Crystal	Symmetry	System	Functional	Formation energy [eV]
monoclinic PbTi2O6	C2/m	neutral titanium vacancy (VTi), titanium chemical potential at its upper limit	DFT-r2SCAN	13.49